Simulation summary

HSE06 hybrid DFT predicts that H interstitial near the interface between Al$_2$O$_3$ and In-terminated InAs(001) (2.1 Å into the InAs from interface 2, the lower cation-terminated (001) face of InAs against Al2O3, bonded to 1 As at charge +1, bonded to 1 In at charge -1) (remark: one site in one model) has a total spin magnetisation in charge state +1 of 0.00 μ_B, a nearest-neighbour distance of the H atom (H–As), q = +1 of 1.517 angstrom and an IAO charge of the H atom, charge state +1 of 0.04 e.
DFT (PBEsol) gives a 2-atom Re cluster on monolayer WS2 (lowest form found, unreacted with the surface) (remark: the same calculation in r2SCAN+rVV10 missed its lab check; rests on an intact structure that is metastable against reacting with the surface) an E$_{form}$ per atom (vs. bulk metal) of 5.17 eV and a mean adsorption energy per atom relative to free atoms (positive = exothermic) of 3.62 eV.